DFT results

r2SCAN meta-GGA run on AgZn2BO4 (No. 121) finished: in-plane (ab) electron effective mass = 0.31 m_0, electron effective mass m_e* along the c direction = 0.32 m_0
r²SCAN+U run on MgTiSn(PO4)3 (R3c) finished: in-plane (ab) electron effective mass = 0.54 m_0, electron effective mass m_e* along the c direction = 0.59 m_0
r²SCAN+rVV10 run on AuInS2 (I-42m) finished: in-plane (ab) electron effective mass = 0.77 m_0, electron effective mass m_e* along the c direction = 0.73 m_0
r²SCAN+rVV10 run on Pb(OH)Cl (C2/m) finished: m_e* along a = 0.30 m_0, effective mass of electrons along the crystallographic b axis = 0.41 m_0, effective mass of electrons along the ab-plane normal = 1.5 m_0
r²SCAN+U run on CuCrAsO6 (No. 102) finished: in-plane (ab) electron effective mass = 0.91 m_0, electron effective mass m_e* along the c direction = 3.9 m_0
r²SCAN+rVV10 run on Cs2CaCdP2 (No. 115) finished: in-plane (ab) electron effective mass = 0.21 m_0, electron effective mass m_e* along the c direction = 0.56 m_0
r2SCAN meta-GGA run on Nb4Rh5As5 (No. 82) finished: in-plane (ab) electron effective mass = 0.91 m_0, electron effective mass m_e* along the c direction = 0.35 m_0
r²SCAN+rVV10 run on C10H10O4 (No. 14) finished: effective mass of electrons along the crystallographic b axis = 1.9 m_0, electron effective mass m_e* at 4° from c = 2.4 m_0, electron mass in a direction 4° away from the perpendicular to the b–c plane = 16 m_0
r²SCAN+rVV10 run on RbSrCl3 (No. 62) finished: m_e* along a = 0.43 m_0, electron effective mass m_e* along the c direction = 0.43 m_0, effective mass of electrons along the crystallographic b axis = 0.44 m_0
r²SCAN+rVV10 run on BaPuCl4 (C2/c) finished: electron effective mass m_e* along the c direction = 0.81 m_0
r²SCAN+U run on NiNb3(PO4)6 (No. 1) finished: electron effective mass m_e* at 5° from c = 1.4 m_0, effective electron mass at 5° to the a direction = 1.8 m_0
r²SCAN+U run on Ba3MnO5 (I4/mcm) finished: electron effective mass m_e* along the c direction = 39 m_0
r²SCAN+U run on Fe2OF3 (No. 63) finished: electron effective mass m_e* along the c direction = 1.8 m_0, m_e* along a = 31 m_0, effective mass of electrons along the crystallographic b axis = 40 m_0
r2SCAN meta-GGA run on AgCd2PaO6 (No. 12) finished: electron effective mass m_e* along the c direction = 1.9 m_0, effective mass of electrons along the crystallographic b axis = 15 m_0, electron effective mass m* parallel to the reciprocal axis a* = 27 m_0
r²SCAN+U+rVV10 run on KAgFe2Br8 (No. 147) finished: in-plane (ab) electron effective mass = 15 m_0, electron effective mass m_e* along the c direction = 25 m_0
r2SCAN meta-GGA run on Li2CuBr2Cl (No. 36) finished: electron effective mass m_e* along the c direction = 0.38 m_0, effective mass of electrons along the crystallographic b axis = 0.41 m_0, m_e* along a = 0.42 m_0